{"formula": "Cu(100), with half a layer of Cl in fourfold hollows (c(2×2))", "case": "recoil ejection of Cl from the surface, 3.755 eV Cl recoil perpendicular to and away from the surface, outermost site, 4 Cl–Cu surface bonds, cell area 1.01 nm², 0 K, one run", "xc": "r²SCAN molecular dynamics", "remark": "the fragment may still share charge with the slab where its flight was stopped", "height gained by the chlorine atom after 13.28 fs [Å]": 0.58, "height gained by the chlorine atom after 24.74 fs [Å]": 1.03, "height gained by the chlorine atom after 40.91 fs [Å]": 1.56, "height gained by the chlorine atom after 60.56 fs [Å]": 2.09, "height gained by the chlorine atom after 79.95 fs [Å]": 2.53, "height gained by the chlorine atom after 106.24 fs [Å]": 3.06}
{"formula": "α-cristobalite SiO2(101) with 4.9 single silanols per nm², then modified (added HCl: 1.2 per nm²)", "case": "recoil ejection of Cl from the surface, kick along the outward normal to the Cl atom, which has no covalent bonds to the surface and is outermost, 1.63 nm² cell at 0 K, one trajectory after a recoil of 6.161 eV", "xc": "r²SCAN molecular dynamics", "height gained by the chlorine atom after 8.8 fs [Å]": 0.50, "height gained by the chlorine atom after 19.3 fs [Å]": 1.08, "height gained by the chlorine atom after 28.3 fs [Å]": 1.54, "height gained by the chlorine atom after 38.8 fs [Å]": 2.04, "height gained by the chlorine atom after 49.3 fs [Å]": 2.51, "height gained by the chlorine atom after 61.3 fs [Å]": 3.03}
{"formula": "Cl-substituted H:Si(100)-(2×1) (5.1 Cl/nm² replacing H, originally one H per dimer atom)", "case": "recoil ejection of Cl from the surface, one trajectory with 5.07 eV imparted along the outward normal to the topmost atom, Cl, held to the surface by 1 Cl-Si bond, 1.18 nm² surface cell at 0 K", "xc": "r²SCAN molecular dynamics", "height gained by the chlorine atom after 10.16 fs [Å]": 0.51, "height gained by the chlorine atom after 22.5 fs [Å]": 1.04, "height gained by the chlorine atom after 37.9 fs [Å]": 1.56, "height gained by the chlorine atom after 55.5 fs [Å]": 2.02, "height gained by the chlorine atom after 81.9 fs [Å]": 2.53}